Calculated properties

Within PBEsol, InNb2NCl2 (P-3m1) (wavelength: 633, thickness: 10) is found to have a CIE 1976 a,b chroma of 3, a solar absorptance αs (flat surface) of 42 %, a daylight transmission through a film of thickness 10 nm of 51 % and a width of the photon-energy interval showing hyperbolic behaviour of 0.88 eV.
SmOBr (P4/nmm, no. 129) was studied in HSE06 (remark: 4f levels left out), where its calculated band gap equals 5.59 eV.
the cadmium chromium selenide CdCrSe2 (I212121, no. 24) was studied in r2SCAN, where its magnetic moment equals 1.00 μB per atom.
SrInAl (Pnma) (wavelength: 300, thickness: 10) was studied in PBE, where its minimum plasma frequency over polarization directions equals 2.41 eV, its reflectance at 300 nm equals 63 %, its quasi-static Q_LSPR (−ε1/ε2) at 300 nm equals 1.17, its perceptual lightness L* equals 84, its a* equals 2 and its b* (yellowness/blueness) equals -3.
Within r2SCAN+rVV10, Rb2TaNbN4 (I-4) is found to have a calculated Kane energy EP of the lowest direct interband transition of 2.27 eV.
LiPd (P-6m2) was studied in r2SCAN, where its lowest principal value of ρe-ph at 300 K from the r2SCAN functional equals 2.24 micro-ohm cm, its ρ_max/ρ_min over crystal directions in r2SCAN equals 4.23, its electrical resistivity due to phonon scattering at 77 K, calculated with Ziman's formula and the r2SCAN functional equals 0.47 micro-ohm cm, its temperature coefficient of resistivity (TCR) due to electron-phonon scattering at 300 K, calculated with r2SCAN equals 0.37 % per K, its Drude relaxation time at 300 K (r2SCAN) equals 41.5 fs and its intraband plasma energy at the r2SCAN level equals 6.26 eV.
Mg3SbN (Pm-3m, no. 221) (gap: HSE06, wavelength: 589, thickness: 500) was studied in PBE with spin-orbit coupling, by independent particles and with the shift to HSE06's gap, at long wavelengths, where its index of refraction n(λ → ∞) at the independent-particle level with spin-orbit effects equals 3.39 and its static-limit birefringence Δn(0) at the independent-particle level (SOC included) equals 0.000.
KVO2(OH)2 (Fdd2) was studied in r2SCAN, where its E_form equals -1.96 eV per atom.
intermetallic HfRh3 (Pm-3m, no. 221) was studied in r2SCAN, where its E_form equals -0.78 eV per atom.
ZnBe2Br6 (Pmm2) was studied in r2SCAN+rVV10, where its volumetric mass density equals 4.10 g cm⁻³, its decomposition energy (negative if stable) equals 19 meV atom⁻¹ and its cohesive energy of the solid equals 3.10 eV per atom.
Within r2SCAN, ThCuSi (P63/mmc) is found to have a maximum local magnetic moment of 0.15 Bohr magnetons, a net magnetization of 0.09 T, an absolute spin polarisation at the Fermi level of 51 % and an E(lowest non-FM order) − E(FM) of 10 meV per magnetic atom.
ScCuSiH (P-6m2) was studied in PBEsol, where its resistivity of a square wire of width 8 nm at 300 K equals 18.0 micro-ohm cm.
Tl2Pd5Te2Se4 (C2/m, no. 12) was studied in r2SCAN, where its volumetric mass density equals 8.50 g cm⁻³, its decomposition energy (negative if stable) equals 54 meV atom⁻¹, its cohesive energy of the solid equals 3.41 eV per atom and its density of states at the Fermi energy equals 0.28 per eV per atom.
Ca3GeTe4 (R3m) was studied in rev-vdW-DF2, where its calculated band gap equals 1.18 eV.
Within BEEF-vdW, the strontium zinc molybdenum nitride Sr2ZnMoN4 (P21/m, no. 11) is found to have an E_form of -0.73 eV per atom.
Within r2SCAN, intermetallic CaCu2Ga2 (I4/mmm, no. 139) is found to have an E_form of -0.33 eV per atom.